Computed values

With r2SCAN + transition-state theory with r2SCAN vibrations, we obtain for Al3Zr (Pm-3m) (stoichiometric crystal) (remark: this method missed its lab check on diffusion in compounds; a lower path may exist) an E_a of the net-transport (non-tracer) diffusivity of Zr at 300 °C of 2.76 eV, a log₁₀ of the Zr diffusivity for net mass transport (not the tracer diffusivity) in cm²/s at 100 °C of -38.3, a log₁₀ of the Zr diffusivity for net mass transport (not the tracer diffusivity) in cm²/s at 300 °C of -25.3, a log₁₀ of the Zr diffusivity for net mass transport (not the tracer diffusivity) in cm²/s at 400 °C of -21.7, a frequency factor D_0 for net Zr transport (not the tracer value) of 0.09 cm²/s and a diffusion activation volume of Zr, net mass transport rather than tracer of 1.31 atomic volumes.